DFT results

- 1T-VSe2 in P-3m1: PBEsol+DMFT largest paramagnetic-state d-shell local moment at long times 0.650 Bohr magnetons, largest equal-time local magnetic moment of any d shell 1.945 Bohr magnetons
- Hf2Zr10AlGaSb4 in Imm2: r2SCAN+D3(BJ)-ATM theoretical band gap E$_g$ 0.0 eV
- ordered GeSe$_{0.75}$Te$_{0.25}$ in Pm, No. 6, neutral selenium monovacancy (VSe) (site 1 of 3), 32 atoms per supercell: rev-vdW-DF2 theoretical widest gap in the density of states around E$_F$ 0.239 eV, theoretical energy of the lowest unoccupied state relative to the highest occupied state 0.239 eV
- Pd5SnGe in P4/mmm, Mg substituting for Sn, 1 in 4: r2SCAN meta-GGA length of lattice vector a 4.007 Å, cell length c 6.974 Å, average distance from the impurity site to the 12 nearest atoms 2.825 Å, ΔV$_{atom}$/V$_{atom}$ -0.633 %
- K4Sr3CdBi4 in I-42m: GGA-PBEsol Voigt–Reuss–Hill shear modulus 7.24 GPa, Hill-averaged Young's modulus 18.72 GPa, ω$_{max}$(Γ) of the simulation cell 149.3 cm-1, formation energy referenced to the P4/nmm phases of KSrBi and KCdBi -4.159 meV/atom, ν (Hill average) 0.292, longitudinal sound velocity v$_l$ (polycrystalline) 2.326 km s⁻¹
- BaCaAsF(100) surface in P4/nmm, No. 129, 9.4 Å thick layer: r2SCAN meta-GGA surface energy per unit area 0.6 J/m²
- Hf$_3$PtSe$_8$ in P$\bar{3}$m1, No. 164, neutral platinum monovacancy (VPt), relative to the pure elements, supercell of 48 atoms: r2SCAN+D3(BJ) formation energy E$_f$ 4.2 eV
- Mn$_4$RhCo$_3$(100) surface in I4/mmm, No. 139, 4.0 Å thick layer: r2SCAN+rVV10 net magnetic moment μ 2.9 Bohr magnetons per atom
- Fr$_2$NaTlCl$_6$ in Fm$\bar{3}$m, No. 225, neutral antisite sodium on the thallium sublattice (NaTl), 40 atoms per supercell: HSE06 hybrid DFT (remark: doubtful) theoretical widest gap in the density of states around E$_F$ 2.989 eV
- CuBSSe in I212121: HSE03+SOC directional harmonic mean hole mass ⟨1/m$_h$*⟩⁻¹ 0.505 m₀, Voigt–Reuss–Hill shear modulus 56.51 GPa, Hill-averaged Young's modulus 143.2 GPa, ν (Hill average) 0.267, longitudinal sound velocity v$_l$ (polycrystalline) 5.992 km s⁻¹, transverse elastic wave velocity in the polycrystal 3.378 km s⁻¹
- Ni$_{23}$AsSi$_8$ in P4/mmm, No. 123: GGA-PBEsol average DOS within approximately ±0.4 eV of the Fermi level 0.579 states/eV per atom
- In$_5$N$_2$P$_2$Sb in I$\bar{4}$m2, No. 119: GGA-PBEsol (remark: doubtful) average DOS within approximately ±0.2 eV of the Fermi level 0.152 states/eV per atom